BaIn2Sb in P4mm, tetragonal by r2SCAN+rVV10 => permittivity at 633 nm (ε1) 11, permittivity at 633 nm (ε2) 17
Nb14WPt in Cmmm, orthorhombic by r2SCAN meta-GGA => mean Bader basin volume (Nb) 17.0 Å³, mean Bader basin volume (W) 20.3 Å³, mean Bader basin volume (Pt) 22.7 Å³